Calculated properties

When orthorhombic SrYAgSe₃ (Cmcm, orthorhombic) is calculated with r2SCAN+rVV10, the effective electron mass in the a direction is 0.42 m_e, the electron effective mass along the b axis is 1.1 m_e and the conduction-band effective mass along c is 1.3 m_e.
When monoclinic Pb₂US₄I (C2/m, monoclinic) is calculated with r2SCAN+rVV10, the effective electron mass in the a direction is 4.8 m_e and the electron effective mass along the b axis is 13 m_e.
We ran r2SCAN+U on monoclinic Li₄CoAlO₆ (C2, monoclinic) and found that its electron effective mass along the b axis is 4.9 m_e, its conduction-band effective mass along the bc-plane normal is 11 m_e and its conduction-band effective mass along c is 22 m_e.
We ran r2SCAN on monoclinic Ag₂Mn₂GeS₆ (C2/m, monoclinic) and found that its electron effective mass along the b axis is 0.57 m_e, its electron effective mass at 9° from [101] is 0.67 m_e and its electron effective mass at 12° from [101̄] is 1.4 m_e.
We ran r2SCAN on triclinic SrCa₂CuF₈ (P1̄, triclinic) and found that its electron effective mass at 5° from [11̄0] is 10 m_e.
When KMg4Bi3 (P4/mmm) is calculated with r2SCAN+rVV10, the electron effective mass in the ab plane is 0.33 m_e and the conduction-band effective mass along c is 0.77 m_e.
When LaY2In3Te6 (C2/m) is calculated with r2SCAN+rVV10, the effective electron mass in the a direction is 0.38 m_e, the electron effective mass along the b axis is 0.55 m_e and the effective mass of electrons along the ab-plane normal is 2.5 m_e.
We ran r2SCAN on trigonal Fr₃Ag₂F₉ (P3̄m1, trigonal) and found that its electron effective mass in the ab plane is 3.0 m_e.
When monoclinic KB₅O₇(OH)₂ (P2₁/c, monoclinic) is calculated with r2SCAN, the electron effective mass in a direction tilted 2 degrees from the a axis is 0.56 m_e, the electron effective mass along the b axis is 0.57 m_e and the effective electron mass at 2° to the ab-plane normal is 0.66 m_e.
We ran r2SCAN on monoclinic Ca₂SnO₂S₂ (C2/m, monoclinic) and found that its electron effective mass along the b axis is 0.80 m_e, its conduction-band effective mass along c is 2.2 m_e and its conduction-band effective mass along the bc-plane normal is 4.1 m_e.
We ran r2SCAN on KY(BH4)4 (Cmcm) and found that its effective electron mass in the a direction is 1.2 m_e, its electron effective mass along the b axis is 1.4 m_e and its conduction-band effective mass along c is 3.1 m_e.
When monoclinic Rb₂BeO₂ (C2/m, monoclinic) is calculated with r2SCAN, the electron eff. mass (19° off the (100) normal) is 0.43 m_e, the electron effective mass along the b axis is 0.46 m_e and the electron effective mass m_e* at 19° from c is 0.51 m_e.